First-principles data

Ge(As) in orthorhombic MgSnAsP [I2_12_12_1] was studied in r2SCAN+rVV10, against HSE06's band edges, where its defect's donor level, below the conduction-band bottom equals 1.58 eV, its defect's acceptor level, above the valence-band top equals 0.79 eV and its defect's deepest level, from the nearer band edge equals 0.79 eV.